Computed values

1. Sc₂AlInO₆ in R3: HSE (remark: doubtful: it includes the strain energy of another functional's geometry) energy of mixing from ScInO3 and ScAlO3 in the R32 structure -5.291 meV/atom